Crystal	Symmetry	Theory	Magnetization M [μB per atom]
BiTh2N2	I4/mmm	DFT (r2SCAN)	0.00
BaRh2Al2	No. 139	DFT (PBEsol)	0.00